formula; symmetry; case; method; result
Ir5In; P-62m; on the lattice of Pt5In; r2SCAN meta-GGA; "mean distance to the nearest neighbour 2.722 Å; mean distance from the Ir site to its 12 nearest neighbours 2.822 Å"
Bi2O2Se; No. 139; pressurized to 10 GPa; r2SCAN meta-GGA; calculated smallest direct gap 1.938 eV